Simulation summary

At the r2SCAN level, Zr<sub>2</sub>Co<sub>3</sub>Ga (P6<sub>3</sub>/mmc, No. 194) shows a net moment of 0.0 μB per atom.
At the HSE06 level, In3AsSe3 (R3m) shows a calculated band gap of 1.4 eV.
At the r2SCAN+U+rVV10 level, NaNiIO<sub>6</sub> (P312, No. 149) shows a hole mass in the lightest direction of 5.09 mₑ, a hole mass in the heaviest direction of 6.74 mₑ, a distance from the holes' edge to the other spin's of 0.00 eV and a holes' distance to the next band at their edge of 0.07 eV.
At the r2SCAN+U level, Y<sub>5</sub>V<sub>2</sub>O<sub>12</sub> (P-1, No. 2) shows a net moment of 0.0 μB per atom.
At the r2SCAN level, a neutral O vacancy in AuO (P21/c) (O-rich) shows a defect formation energy of 1.8 eV.
At the r2SCAN level, Cd3TeO6 (P21/c) shows a bulk modulus of 145 GPa.
According to r2SCAN, RbAg<sub>3</sub>Al<sub>2</sub> (Cmcm, No. 63) has a bulk modulus of 47 GPa.
According to r2SCAN+rVV10, kesterite-type Cu<sub>2</sub>HgSnSe<sub>4</sub> has a net moment of 0.0 μB per atom.
At the r2SCAN level, Zr<sub>2</sub>Ni<sub>3</sub> (Cmcm, No. 63) shows an energy of formation of -0.4 eV per atom.
According to r2SCAN+rVV10, InSiTe<sub>3</sub>(0001) (P-31m, No. 162) has a semilocal electron affinity of 4.72 eV and a semilocal ionisation energy of 5.36 eV.
At the HSE06 level, CsSbSe<sub>2</sub> (P2<sub>1</sub>/c, No. 14) shows a calculated least direct gap of 2.12 eV and a calculated band gap with spin-orbit coupling of 1.89 eV.
According to r2SCAN, the (100) surface of LiAg7 (P4/mmm) has a surface energy of 0.9 J/m².